compound, space group, system, method, remark, result, expt.
PtAg, Pm-3m, -, DFT (PBEsol), -, formation energy 0.19 eV per atom, -
InGaS3, R3c, -0.8% biaxial strain in the (0001) plane, DFT (PBE), -, "energy relative to the unstrained cell 1.459 meV/atom; mean in-plane stress, positive in tension -1.322 GPa", -
ScInGa2O6, P-3m1, -, DFT (PBE), -, hole mass (harmonic mean over directions) 2.314 m_e, -
Ga5AlN6, Cm, -, GFN1-xTB (tight binding), -, shear modulus (Hill average) 52.08 GPa; Young's modulus (Hill average) 132.6 GPa; Poisson's ratio (Hill average) 0.274; Vickers hardness (empirical estimate) 7.863 GPa; longitudinal speed of sound in a polycrystal 5.810 km/s; transverse speed of sound in a polycrystal 3.244 km/s, -
PZT 60/40, Cm, "uniaxial [100] strain of +2%, laterally clamped", DFT (PBEsol), -, "energy relative to the unstrained cell 3.264 meV/atom; uniaxial stress, positive in tension 3.749 GPa", -
t-hafnium oxide, -, -, GW (G0W0 from PBE), -, calculated band gap 6.31 eV, HfO2 (amorphous): band gap = 5.7 eV (electron energy loss spectroscopy)
lithium niobate, P4/mbm, -, DFT (PBEsol), doubtful: it includes the strain energy of another functional's geometry, energy relative to the R3c structure 97.86 meV/atom, -
Bi5SbSe2Te7, P3m1, -, PET-OMat-S+D3(BJ) (machine-learned potential), -, volume 32.2 Å³ per atom, -
Sc2GeSiO7, Cm, +2.4% biaxial strain in the (010) plane, HSE06 hybrid DFT, -, calculated smallest direct gap 6.423 eV, -
InAlN2, P3m1, -, DFT (PBE), -, hole mass (harmonic mean over directions) 0.490 m_e, -
RuPtGa2, P4/mmm, -, PET-OMat-S (machine-learned potential), -, shear modulus (Hill average) 60.07 GPa; Young's modulus (Hill average) 162.4 GPa; elastic constant C11 256.1 GPa; elastic constant C12 161.0 GPa; elastic constant C13 126.4 GPa; elastic constant C33 301.4 GPa, -
HfTaNb2N4, P3m1, -, PET-MAD-S 1.6 (machine-learned potential), -, formation energy -1.48 eV per atom, -
GeSi3O8, P2/m, "biaxial ε∥ = +1%, (001) plane", GLLB-SC, -, electron effective mass 0.49 electron masses, -
HfWN2, P-6m2, -, DFT (PBE), -, lattice constant a 2.966 Å; lattice constant c 5.753 Å; density 14.79 g/cm³; mean distance to the nearest neighbour 2.195 Å; shortest distance from N to its first shell of neighbours 2.152 Å; longest distance from N to its first shell of neighbours 2.608 Å, -
Ba4AlFeNb2O12, Amm2, +4.5% uniaxial strain along [010], DFT (PBE), -, magnetic moment 0.25 μB per atom, -
TaNbV2O10, Pm, -, DFT (PBE), -, calculated smallest direct gap 1.791 eV, -